Computed values

At the RPBE-D3//r2SCAN+rVV10 level, BF<sub>3</sub> precursor or gas species adsorbed on hydroxylated anatase TiO<sub>2</sub>(001), terminal OH site density 4.7/nm² (intact molecule, surface coverage 0.78 nm^-2) (remark: not checked against measurements; the real surface's reconstruction is left out) shows an adsorption energy (negative if bound) of -0.69 eV.
According to r2SCAN+rVV10//rev-vdW-DF2, Al(CH<sub>3</sub>)<sub>2</sub>F on Al-terminated RuAl(100) with 13.0 F atoms per nm² preadsorbed (A = 1.07 nm²) (remark: the same calculation in rev-vdW-DF2 missed its lab check on clean surfaces; the layer rearranges into a higher form than its reference, and a lower one may exist; an adsorbed state may be short-lived) has an adsorption energy (negative if bound) of -0.21 eV and a change in adsorption energy from the clean surface (positive if weaker) of 1.97 eV.
According to r2SCAN+rVV10, RuCpEt(CO)2 adsorbed on α-cristobalite SiO2(101) with 4.9 single silanols per nm² (intact molecule, surface coverage 0.61 nm^-2) (remark: this method missed its lab check) has an adsorption energy (negative if bound) of -0.78 eV.
According to rev-vdW-DF2//r2SCAN+rVV10, SiF<sub>4</sub> on fluorinated β-phase Ga<sub>2</sub>O<sub>3</sub>(010) with terminal and bridging F densities of 2.9 and 8.7 nm⁻² (intact molecule, surface coverage 0.73 nm^-2) (remark: not checked against measurements; the surface is metastable, as it has a lower form) has an adsorption energy (negative if bound) of -0.47 eV.